We ran r²SCAN on ZrAuZn [P-62m] and found that its reflectivity (450 nm) is 50 %, its reflectivity (550 nm) is 57 %, its reflectivity (633 nm) is 59 % and its reflectivity (650 nm) is 59 %.
When La2AuGa [P21/m] is calculated with r²SCAN, the reflectivity (450 nm) is 50 %, the reflectivity (550 nm) is 59 %, the reflectivity (633 nm) is 56 % and the reflectivity (650 nm) is 55 %.
When Na3Cu4S4 [Pbam] is calculated with r²SCAN, the reflectivity (450 nm) is 20 %, the reflectivity (550 nm) is 18 %, the reflectivity (633 nm) is 15 % and the reflectivity (650 nm) is 15 %.
We ran r2SCAN+rVV10 on SnSbTeSe2 [P21/m] and found that its reflectivity (450 nm) is 50 %, its reflectivity (550 nm) is 45 %, its reflectivity (633 nm) is 43 % and its reflectivity (650 nm) is 43 %.
We ran r²SCAN on Sc2AuSi2 [C2/m] and found that its reflectivity (450 nm) is 46 %, its reflectivity (550 nm) is 48 %, its reflectivity (633 nm) is 47 % and its reflectivity (650 nm) is 47 %.
When BaGdCo2O5 [P4/mmm] is calculated with r2SCAN+U, the reflectivity (450 nm) is 16 %, the reflectivity (550 nm) is 13 %, the reflectivity (633 nm) is 11 % and the reflectivity (650 nm) is 11 %.
We ran r²SCAN on GdPt2In [P63/mmc] and found that its reflectivity (450 nm) is 42 %, its reflectivity (550 nm) is 45 %, its reflectivity (633 nm) is 53 % and its reflectivity (650 nm) is 55 %.
We ran r²SCAN on HfTiC2 [R-3m] and found that its reflectivity (450 nm) is 41 %, its reflectivity (550 nm) is 44 %, its reflectivity (633 nm) is 46 % and its reflectivity (650 nm) is 46 %.